Computed values

r2SCAN gives interstitial O near the interface of amorphous Al2O3 on amorphous InGa3Zn2O8 (5.8 Å into the amorphous InGa3Zn2O8 from interface 1, bonded to 1 O at charge +2, bonded to 1 Ga + 2 In + 1 Zn at charge -2) (remark: one site in one model; a metastable level in HSE06; the glass itself may hold the carrier; the defect moves or rebonds away from this site; its depth differs with its charge; the same calculation in HSE06 missed its lab check) a transition level above valence band of amorphous InGa3Zn2O8 (0/-1) of 0.92 eV and a transition level above valence band of amorphous InGa3Zn2O8 (-1/-2) of 0.31 eV.